First-principles data

Q: What does r²SCAN+SOC give for Al₃RuCo₄ (P4mm)?
A: The magnetic moment is 0.7 μB per atom.

Task: estimate the r²SCAN+rVV10 result for molybdenum(VI) sulfide (Pnma).
Answer: a 14.93 angstrom, lattice constant b 4.419 angstrom, unit cell dimension c 5.916 angstrom, D_calc 3.271 g/cm^3, avg. NN distance r_NN 2.184 angstrom and distance from sulfur to the closest atom in its first coordination shell 2.104 angstrom